CHCCHCHCHO adsorbed on Pt(111)
functional: RPBE//rev-vdW-DF2
remark: the same calculation in rev-vdW-DF2 missed its lab check on binding energies
ΔG of adsorption at 200 °C and a pressure of 10 Pa, harmonic adsorbate model: 0.14 eV
ΔG of adsorption at 300 °C and a pressure of 10 Pa, harmonic adsorbate model: 0.46 eV
ΔG of adsorption at 400 °C and a pressure of 10 Pa, harmonic adsorbate model: 0.79 eV

Al(iPr-amd)(C2H5)2 adsorbed on Al/Cu-terminated θ-CuAl2(101), iPr-amd: N,N'-diisopropylacetamidinate
functional: optB88-vdW//rev-vdW-DF2
remark: the same calculation in rev-vdW-DF2 missed its lab check on binding energies
ΔG of adsorption at 200 °C and a pressure of 10 Pa, harmonic adsorbate model: 0.41 eV
ΔG of adsorption at 300 °C and a pressure of 10 Pa, harmonic adsorbate model: 0.75 eV
ΔG of adsorption at 400 °C and a pressure of 10 Pa, harmonic adsorbate model: 1.08 eV